Calculated properties

* KSbO3 (R-3), (11-20) surface, 8.1 Å film: DFT (PBEsol) ionization potential 6.4 eV
* 2H-tungsten(IV) telluride (P63/mmc), isolated sheet, 2 layers thick: rev-vdW-DF2 ionization potential 4.8 eV
* Cu2WS2Se2 (Cmm2), sheet, 2 layers: HSE06 hybrid DFT (remark: doubtful) ionization potential 6.2 eV
* Y2ScAlO6, (11-20)-oriented slab, film thickness ~8 Å: optB88-vdW ionization potential 6.5 eV
* ferroselite (iron diselenide), (010)-oriented surface, slab thickness = 17.4 Å: r2SCAN meta-GGA (remark: doubtful) ionization potential 5.0 eV
* (010)-oriented ordered Ga0.25Al0.75N surface (Cm), slab thickness = 6.3 Å: HSE06@PBE ionization potential 6.8 eV
* (11-20)-oriented 2H-Si0.5Ge0.5 surface, 9.9 Å layer with hydrogen surface passivation: DFT (PBEsol) ionization potential 4.6 eV
* (010)-oriented Ge2N2O surface (Cmc21), slab thickness = 8.7 Å: PBE0@PBE ionization potential 7.8 eV
* (11-20)-oriented caesium hexafluorobismuthate surface (R-3), slab thickness = 12.4 Å: HSE06@PBE ionization potential 11.4 eV
* (001)-oriented rutile magnesium difluoride surface, slab thickness = 7.6 Å: HSE06+D3(BJ) ionization potential 9.5 eV
* (0001)-oriented corundum-type diindium trioxide surface (R-3c), slab thickness = 9.7 Å: rVV10 ionization potential 6.5 eV [experiment: In2O3 (Ia-3): ionisation energy = 8.15 eV]
* (110)-oriented ordered LiCl0.5Br0.5 surface (P4/mmm), slab thickness = 5.3 Å: HSE06@PBE ionization potential 7.9 eV
* (100)-oriented PbCd2S3 surface (Imm2), slab thickness = 4.2 Å: DFT (PBEsol) ionization potential 5.6 eV
* (110)-oriented chalcopyrite silver gallium disulfide surface (I-42d), slab thickness = 8.2 Å: DFT-LDA ionization potential 6.2 eV
* (100)-oriented ordered Sc0.6Al0.4N surface (C2/m), slab thickness = 13.2 Å: DFT (PBEsol) ionization potential 4.1 eV
* (11-20)-oriented lutetium(III) fluoride surface (P-3m1), slab thickness = 7.7 Å: WC ionization potential 8.3 eV
* AlGa2N3 (Fmm2), isolated sheet, 2 layers thick: PBEsol0 ionization potential 6.6 eV
* wurtzite InAs (P63mc), (11-20) surface, 6.4 Å film: DFT (PBEsol) ionization potential 5.2 eV [experiment: InAs (F-43m): ionisation energy = 5.3 eV (photoemission threshold)]
* K4ZnP2 (R-3m), (11-20) surface, 14.1 Å film: LAK ionization potential 2.9 eV
* (110)-oriented beta-carborundum surface, 10.8 Å layer with hydrogen surface passivation: HSE06@PBE ionization potential 5.7 eV
* (11-20)-oriented ordered InP0.5Sb0.5 surface (R3m), slab thickness = 6.6 Å: DFT (PBEsol) ionization potential 4.9 eV
* Ge2BiSb3Te8 (Pm), isolated sheet, 2 layers thick: r2SCAN+rVV10 (remark: doubtful) ionization potential 4.3 eV
* CuZnSTe (R3m), (11-20) surface, 7.6 Å film: r2SCAN meta-GGA ionization potential 5.4 eV
* Ga3PAs2 (P3m1), (11-20) surface, 3.9 Å film: PBE0@PBE ionization potential 6.1 eV
* Pt3SSe5 (P31m), isolated sheet, 3 layers thick: DFT-LDA (remark: doubtful) ionization potential 5.2 eV
* (001)-oriented beta-TaNO surface, slab thickness = 10.1 Å: DFT-LDA ionization potential 7.2 eV
* (010)-oriented MgCd4STe4 surface (Cm), slab thickness = 9.1 Å: DFT-LDA ionization potential 5.7 eV
* (11-20)-oriented magnesium germanium nitride surface (P3m1), slab thickness = 6.4 Å: PBE+D3 ionization potential 4.9 eV
* wurtzite MgTe (P63mc), (10-10) surface, 8.0 Å film: DFT (PBE) ionization potential 5.8 eV
* (010)-oriented ordered AlAs0.75Sb0.25 surface (Cm), slab thickness = 4.1 Å: HSE06@PBE ionization potential 5.9 eV
* (110)-oriented double perovskite barium yttrium tantalate surface (Fm-3m), slab thickness = 6.0 Å: DFT (PBEsol) ionization potential 5.1 eV
* mercury(II) sulfide, (110)-oriented slab, t ≈ 10 Å, outermost S atoms replaced with Te: DFT (PBEsol) ionization potential 4.6 eV